Calculated properties

crystal & space group & case & functional & remark & formation energy [eV] \\
\hline
Sc6In2N & Fm-3m & neutral N vacancy, 36-atom cell, from the pure elements & MACE-MPA-0 (machine-learned potential) & - & 4.53 \\
LaFeSi3 & I4mm & neutral Fe vacancy, 25-atom cell, from the pure elements & PET-OMat-S (machine-learned potential) & - & 2.05 \\
Ru$_5$Pt$_7$ & Cm & $\mathrm{C_{i}}^{0}$, 36-atom cell, Pt-rich growth conditions & r²SCAN & - & 1.66 \\
Ca$_3$Mg$_2$Ga$_4$ & C2/m & $\mathrm{V_{Ga}}^{0}$ (3-fold site), 27-atom supercell, referenced to the pure elements & HSE06 & doubtful: it includes the strain energy of another functional's geometry & 1.20 \\
AgGa$_2$Al$_5$ & C2/m & $\mathrm{V_{Ga}}^{0}$, 32-atom supercell, referenced to the pure elements & MS0 & doubtful: it includes the strain energy of another functional's geometry & 0.55 \\
UPdSb$_2$ & P4/nmm & $\mathrm{Pd_{Sb}}^{0}$ (4-fold site), 32-atom supercell, referenced to the pure elements & MACE-MPA-0 (machine-learned potential) & - & 1.20 \\
Ba$_4$SrGaAl$_5$ & P$\bar{6}$m2 & $\mathrm{V_{Ba}}^{0}$ (16-fold site), 44-atom supercell, referenced to the pure elements & LDA & doubtful: it includes the strain energy of another functional's geometry & 2.03 \\
TiPt$_3$Se$_8$ & P$\bar{3}$m1 & $\mathrm{Se_{Pt}}^{0}$ (site 2 of 2), 36-atom supercell, referenced to the pure elements & SevenNet-0 (machine-learned potential) & doubtful: it includes the strain energy of another functional's geometry & 1.89 \\
Sn$_2$GeSeTe$_2$ & P3m1 & $\mathrm{Sn_{Te}}^{0}$ (site 3 of 4), 48-atom supercell, referenced to the pure elements & N12 & doubtful: it includes the strain energy of another functional's geometry & 1.51 \\
CaLaCo$_4$ & F$\bar{4}$3m & $\mathrm{Ca_{La}}^{0}$, 24-atom supercell, referenced to the pure elements & MACE-MPA-0 (machine-learned potential) & - & 0.37 \\
Ba$_2$Sr$_3$Ga$_5$Sn & P$\bar{6}$m2 & $\mathrm{V_{Ga}}^{0}$ (3-fold site), 33-atom supercell, referenced to the pure elements & HSE06 & doubtful: it includes the strain energy of another functional's geometry & 1.35 \\
K$_2$TaNbO$_6$ & Cm & $\mathrm{V_{K}}^{0}$ (site 1 of 2), 30-atom supercell, referenced to the pure elements & SOGGA & doubtful: it includes the strain energy of another functional's geometry & 4.47 \\
Ag$_2$GaAl$_6$ & C2/m & $\mathrm{Ga_{Al}}^{0}$ (next to 4 Ag, 7 Al and 1 Ga), 27-atom supercell, referenced to the pure elements & LDA & doubtful: it includes the strain energy of another functional's geometry & 0.03 \\
Au$_4$Ag$_3$Al & P4/mmm & $\mathrm{V_{Ag}}^{0}$ (site 1 of 2), 32-atom supercell, referenced to the pure elements & PBEsol & - & 1.02 \\
Rb2CdSnTe4 & I-42m & neutral F interstitial, 32-atom cell, from the pure elements & PBEsol & doubtful & -2.00 \\
V$_3$WMo$_4$ & P4/mmm & $\mathrm{v_{W}}^{0}$, 32-atom supercell, referenced to the pure elements & PBEsol & - & 3.87 \\
CsMgAgSe2 & C2/m & neutral Se vacancy, 30-atom cell, from the pure elements & SevenNet-l3i5 (machine-learned potential) & - & 2.50 \\
Ba$_2$HfSe$_4$ & P2$_1$/m & $\mathrm{V_{Se}}^{0}$ (site 1 of 3), 28-atom supercell, referenced to the pure elements & optB88-vdW & doubtful: it includes the strain energy of another functional's geometry & 4.57 \\
InAl8 & I4/mmm & neutral In-on-Al antisite (next to 10 Al and 2 In), 27-atom cell, Al-rich & PBEsol & - & -0.04 \\
La$_5$Si$_2$Te & Fmmm & $\mathrm{Si_{Te}}^{0}$, 32-atom supercell, referenced to the pure elements & PBEsol & - & 1.37 \\
NbGaF$_6$ & P312 & $\mathrm{V_{F}}^{0}$, 24-atom supercell, referenced to the pure elements & HSE06 & doubtful: it includes the strain energy of another functional's geometry & 4.55 \\
WMo$_9$Ge$_4$Si$_2$ & P1 & $\mathrm{V_{Mo}}^{0}$ (site 5 of 8), 32-atom supercell, referenced to the pure elements & HSE06 & doubtful: it includes the strain energy of another functional's geometry & 1.55 \\
SrLa$_3$Au$_4$ & P4/mmm & $\mathrm{Sr_{La}}^{0}$ (site 3 of 3), 32-atom supercell, referenced to the pure elements & MS0 & doubtful: it includes the strain energy of another functional's geometry & 0.28 \\
Y$_2$PdAu$_3$Ga$_4$ & P$\bar{4}$m2 & $\mathrm{Au_{Y}}^{0}$, 30-atom supercell, referenced to the pure elements & SevenNet-0 (machine-learned potential) & doubtful: it relaxed to a cell whose proportions differ from the given one's by over 8% & 2.63 \\